r²SCAN+rVV10 gives the reaction OH* + Hhfac → hfac* + H2O (Hhfac = hexafluoroacetylacetone (enol)) on methylated a-SiO2 (SiOCH model) with 2.8 Si-CH3 and 1.4 OH per nm² (A = 1.45 nm² per cell) (remark: one patch of a glass that a learned potential made; the slab may have a lower form) a d(Si–O) of the new bond in the product of 1.65 angstrom.